At the HSE06 hybrid DFT level, oxygen-site fluorine (FO) in monoclinic hafnium oxide (on O bonded to 3 Hf at 2.08 Å on average, magnetization 1 μB per cell at charge 0 and 0 μB per cell at charge -1) (remark: from an extrapolated curve; such values missed their lab check) shows an E(q = -1, R_eq of q = 0) − E(q = -1, R_eq of q = -1) of 0.57 eV and a Huang–Rhys factor in charge state -1, starting from the geometry of charge state 0 of 14.
At the r²SCAN+rVV10 level, ZB GaN containing 25% indium (cation basis) (zero stress, one Ga36In12N48 special quasirandom structure (SQS)) shows an average volume per cation of 24.51 Å^3.
At the HSE06 (relaxed in HSE06) level, an H-occupied O vacancy in amorphous In-Ga oxide with In:Ga = 1:5 (averaged over sites, E_F = CBM, ½O2 and ½H2 references) (remark: a learned potential made the glass; not checked against measurements; some of its traps are shallow in r2SCAN, and may ionise in a larger cell) shows a ΔE_f (charge -1) of 4.49 eV.
According to PBE0-D3(BJ), the gas-phase reaction Te(NMe2)2 + H2O → Te(NMe2)(OH) + HNMe2 has an absolute value of the TS imaginary frequency of 496 1/cm, a R_TS(O-H) for bond breaking of 1.368 Å, a R_TS(Te-N) for bond breaking of 2.183 Å, an internuclear distance of the partially formed N-H bond in the activated complex of 1.150 Å and an internuclear distance of the partially formed Te-O bond in the activated complex of 2.396 Å.
According to r2SCAN meta-GGA, w-Al0.67Sc0.33N with 4.17% P on the anion sublattice (0 GPa, Al32Sc16P2N46 quasirandom supercell, single configuration, one polar domain) (remark: not checked against measurements) has an elastic modulus C11 of 300 GPa, an elastic modulus C12 of 144 GPa, an elastic modulus C13 of 118 GPa, an elastic modulus C33 of 234 GPa and an elastic modulus C44 of 95 GPa.
According to rev-vdW-DF2, Mg in place of one Rh atom in the top plane of the Rh(110) surface has a Mg height above the topmost atoms of the clean surface of 0.30 Å, a Mg displacement from the ideal lattice site of 0.30 Å, a Mg–Rh nearest-neighbour distance of 2.75 Å, a Bader charge on Mg of 1.40 e and a largest host-lattice atomic displacement u_max of 0.04 Å.
According to r2SCAN meta-GGA, Ni substituting for Al at the Σ5 (310)[001] symmetric tilt grain boundary in CsCl-type NiAl (3.86 solute atoms per nm²) has a d_min(Ni-Al) of 2.29 Å, a d_min(Ni-Ni) of 2.43 Å, a net atomic charge of the Ni solute from Bader analysis of -0.58 e and an increase in normal expansion over the pure, solute-free grain boundary of -0.13 Å.
At the r²SCAN + a Boltzmann size-effect model level, Li2PdIn (F-43m, cubic) ((110) single crystal, in-plane transport perpendicular to [1-10], fully diffuse surface scattering (p = 0)) (remark: not checked against measurements; its bulk resistivity comes from a calculation that missed its lab check) shows an electrical resistivity as a 5 nm thin film at 295 K of 16.1 micro-ohm cm, an electrical resistivity as a 10 nm thin film at 295 K of 12.5 micro-ohm cm and an electrical resistivity as a 20 nm thin film at 295 K of 10.4 micro-ohm cm.